Calculated properties

compound, case, theory, remark, shortest Sn–N distance [Å], mean change in the vectors of bonds distant from the dopant sites [Å]
unsupported slab model of β-Ga2O3(100) built from 6 cation layers of the C2/m crystal, "indexed on a 12.2 × 3.0 × 5.8 Å cell, 2×1 cell, bare, doped with 1 Sn for Ga and 1 N for O per 35 Å² cell, dopants in the outermost cation layer", r2SCAN+rVV10, not checked against measurements, 2.01, 0.00